In segregated at the Σ5 (310)[001] symmetric tilt grain boundary in bcc Mo, area per solute atom of 0.78 nm²; GGA-PBEsol (remark: the same calculation in r2SCAN missed its lab check); lowest segregation energy, referenced to a substitutional site in bulk Mo (negative values favour segregation) -0.60 eV